Formula  Space group  Functional  Electron-phonon interaction constant λ
PtCaP  I41md  linear response in PBEsol  0.43
GaCuPt2  P4/mmm  linear response in PBEsol  0.16
CaF2-type Ga2Pt  -  linear response in r²SCAN  0.69
Li3Ge  Fm-3m  linear response in PBEsol  0.45
Pd3TlInSe2  R-3m  linear response in PBEsol  0.43
CuBaP  P63/mmc  linear response in PBEsol  0.18
Ti2NH2  P-3m1  linear response in PBEsol  0.39
cubic Laves phase Al2Yb  -  linear response in PBEsol  0.24
AlBe2Pd2Sc  Cmmm  linear response in PBEsol  0.61
CaCoPt2Si2  Cmmm  linear response in PBEsol  0.36
GaNaSi  P4/nmm  linear response in PBEsol  0.48
LaCu2Si2  I4/mmm  linear response in r²SCAN  0.29
Ti2H5  R-3m  linear response in PBEsol  0.40
WNb2  Cmme  linear response in PBEsol  0.82
ZrBeB  I41md  linear response in PBEsol  0.46
YTe3  Cmcm  linear response in PBEsol  0.37